Computed values

When interstitial H near the interface of SiO2 on GaN(1-100) (0.9 Å into the amorphous SiO2 from interface 2, bonded to 1 O at charge +1, bonded to 1 Si at charge -1) is calculated with r2SCAN (remark: one site in one model; shallow levels aren't counted), the thermodynamically stable charge state for all Fermi levels in the GaN gap is 1 e. We ran r2SCAN on an N dangling bond (backed by three Ga) with O in place of the N near the interface of HfO2 on GaN(0001) (1.3 Å into the GaN from interface 2, the N face, (000-1), of GaN against HfO2) (remark: one site in one model; shallow levels aren't counted) and found that its thermodynamically stable charge state for all Fermi levels in the GaN gap is 0.00 e. We ran HISS on C on N's site with added H near the interface of pseudomorphic Al0.25Ga0.75N on GaN(0001) (4.2 Å into the GaN from interface 1, the Ga face, (0001), of GaN against Al0.25Ga0.75N) (remark: one site in one model; shallow levels aren't counted) and found that its thermodynamically stable charge state for all Fermi levels in the GaN gap is 0.00 e. We ran HSE06 on O_N near the Si3N4/GaN heterointerface on the polar faces (3.9 Å into the GaN from interface 1, the Ga face, (0001), of GaN against Si3N4) (remark: one site in one model; shallow levels aren't counted) and found that its thermodynamically stable charge state for all Fermi levels in the GaN gap is 1 e. When an O vacancy with added NH near the interface of Al2O3 on GaN(0001) (0.8 Å into the amorphous Al2O3 from interface 1, the Ga face, (0001), of GaN against Al2O3) is calculated with HSE06 (remark: one site in one model; shallow levels aren't counted), the thermodynamically stable charge state for all Fermi levels in the GaN gap is 0.00 e.